First-principles data

Within transition-state theory on HSE06-D3(BJ)//r²SCAN+rVV10 (no better than guessing on published processes), the initial uptake of B2H6 with no inhibitor on bare buckled-dimer Si(100)-p(2×2) vs a-SiO2 (4.1 OH/nm²) (10 Pa precursor partial pressure) (remark: r2SCAN+rVV10 missed its lab check on sticking probabilities; first steps on ideal surfaces, not a film's selectivity; one patch of a glass that a learned potential made; the limits are for a further step that takes 1 s or no time; the slab has a lower form; this approach missed its lab check on selectivity; uptake on bare Si may be too low) is found to have a decadic logarithm of the rate of uptake on adsorbate-free Si normalised to that on SiO2 (lower bound, 400 °C) of 5.8, a decadic logarithm of the rate of uptake on adsorbate-free Si normalised to that on SiO2 (lower bound, 500 °C) of 3.4, a decadic logarithm of the rate of uptake on adsorbate-free Si normalised to that on SiO2 (lower bound, 600 °C) of 1.6, an upper limit on the base-10 logarithm of the ratio of precursor uptake rates on bare silicon versus SiO2 at 400 °C of 7.2, an upper limit on the base-10 logarithm of the ratio of precursor uptake rates on bare silicon versus SiO2 at 500 °C of 6.2 and an upper limit on the base-10 logarithm of the ratio of precursor uptake rates on bare silicon versus SiO2 at 600 °C of 5.5.